Compound, Space group, Functional, Result
NiRuMo2, P4/mmm, PET-OMat-S (machine-learned potential), elastic constant C44 159.2 GPa; Poisson's ratio (Hill average) 0.313; longitudinal speed of sound in a polycrystal 6.220 km/s; transverse speed of sound in a polycrystal 3.243 km/s; elastic Debye temperature 449.1 K
MgCuIn, F-43m, DFT (LDA), elastic constant C44 27.26 GPa; Poisson's ratio (Hill average) 0.322; longitudinal speed of sound in a polycrystal 4.327 km/s; transverse speed of sound in a polycrystal 2.219 km/s; elastic Debye temperature 278.2 K
InGeSbTe3, P3m1, DFT-PBEsol, elastic constant C44 45.75 GPa; Poisson's ratio (Hill average) 0.241; longitudinal speed of sound in a polycrystal 3.426 km/s; transverse speed of sound in a polycrystal 2.002 km/s; elastic Debye temperature 214.9 K
MnMo2W, F-43m, DFT-PBEsol, elastic constant C44 115.8 GPa; Poisson's ratio (Hill average) 0.314; longitudinal speed of sound in a polycrystal 6.010 km/s; transverse speed of sound in a polycrystal 3.130 km/s; elastic Debye temperature 430.4 K
K4CdAs2, R-3m, PET-OMAD-S (machine-learned potential), elastic constant C44 4.66 GPa; Poisson's ratio (Hill average) 0.293; longitudinal speed of sound in a polycrystal 3.038 km/s; transverse speed of sound in a polycrystal 1.645 km/s; elastic Debye temperature 163.4 K
CaScCo2Pb2, P-3m1, PET-OMat-S (machine-learned potential), elastic constant C44 33.24 GPa; Poisson's ratio (Hill average) 0.271; longitudinal speed of sound in a polycrystal 3.594 km/s; transverse speed of sound in a polycrystal 2.014 km/s; elastic Debye temperature 240.1 K
ordered In0.8Al0.2Sb, I-4, PET-OMat-S (machine-learned potential), elastic constant C44 26.17 GPa; Poisson's ratio (Hill average) 0.290; Vickers hardness (empirical estimate) 2.873 GPa; longitudinal speed of sound in a polycrystal 3.525 km/s; transverse speed of sound in a polycrystal 1.918 km/s; elastic Debye temperature 194.5 K
Y4Te3, R-3m, PET-OMAD-S (machine-learned potential), elastic constant C44 42.86 GPa; Poisson's ratio (Hill average) 0.306; longitudinal speed of sound in a polycrystal 3.952 km/s; transverse speed of sound in a polycrystal 2.090 km/s; elastic Debye temperature 225.7 K
ordered ZrTiAs0.5Sb0.5, I4mm, PET-OMAD-S (machine-learned potential), elastic constant C44 48.11 GPa; Poisson's ratio (Hill average) 0.321; longitudinal speed of sound in a polycrystal 5.112 km/s; transverse speed of sound in a polycrystal 2.623 km/s; elastic Debye temperature 330.0 K
half-Heusler BiCoHf, F-43m, DFT-PBEsol, elastic constant C44 60.14 GPa; Poisson's ratio (Hill average) 0.277; longitudinal speed of sound in a polycrystal 4.250 km/s; transverse speed of sound in a polycrystal 2.361 km/s; elastic Debye temperature 293.0 K
Bi2AgBa2Li, P-6m2, DFT-PBEsol, elastic constant C44 24.55 GPa; Poisson's ratio (Hill average) 0.221; longitudinal speed of sound in a polycrystal 3.083 km/s; transverse speed of sound in a polycrystal 1.846 km/s; elastic Debye temperature 191.6 K
CuAuCa2, P4/mmm, MACE-MPA-0 (machine-learned potential), elastic constant C44 23.13 GPa; Poisson's ratio (Hill average) 0.275; longitudinal speed of sound in a polycrystal 3.454 km/s; transverse speed of sound in a polycrystal 1.926 km/s; elastic Debye temperature 223.0 K
SrCo3O4, P4/mmm, SevenNet-l3i5 (machine-learned potential), elastic constant C44 14.63 GPa; highest zone-centre vibration of the computed cell 511.4 cm⁻¹; Poisson's ratio (Hill average) 0.364; longitudinal speed of sound in a polycrystal 5.262 km/s; transverse speed of sound in a polycrystal 2.430 km/s; elastic Debye temperature 335.7 K
AgTl4AlSe8, P-42m, SevenNet-l3i5 (machine-learned potential), elastic constant C44 9.52 GPa; Poisson's ratio (Hill average) 0.336; longitudinal speed of sound in a polycrystal 2.208 km/s; transverse speed of sound in a polycrystal 1.097 km/s; elastic Debye temperature 116.4 K
TiMo2C3, I4/mmm, PET-OMAD-S (machine-learned potential), elastic constant C44 116.0 GPa; Poisson's ratio (Hill average) 0.281; longitudinal speed of sound in a polycrystal 8.083 km/s; transverse speed of sound in a polycrystal 4.463 km/s; elastic Debye temperature 686.2 K
Pt2GeSi, Fm-3m, DFT-PBEsol, elastic constant C44 17.85 GPa; Poisson's ratio (Hill average) 0.457; longitudinal speed of sound in a polycrystal 3.905 km/s; transverse speed of sound in a polycrystal 1.100 km/s; elastic Debye temperature 152.1 K